DFT results

Compound	Symmetry	Functional	Remark	Formation energy referenced to the Fd-3m phases of Fe2AlO4 and Fe2GaO4 [meV/atom]
Fe4AlGaO8	F-43m	GGA-PBE	doubtful: it includes the strain energy of another functional's geometry	0.358